When Sn2PbSi [I-42d] (+2% uniaxial strain along [110], other dimensions held) is calculated with r2SCAN+SOC, the N(E) within ~0.2 eV of EF is 0.065 states/eV per atom. When La2CoCuC [P4/mmm] is calculated with r2SCAN+rVV10, the average volume per atom is 20.1 A^3/atom. We ran DFT-LDA on intermetallic Sc3Al [I4/mmm] and found that its N(E) within ~0.2 eV of EF is 1.319 states/eV per atom and its average Fermi velocity is 2.072 10⁵ m/s. We ran HSE06 hybrid DFT on CaBaAsF [P4/nmm] and found that its calculated lowest direct bandgap is 2.423 eV.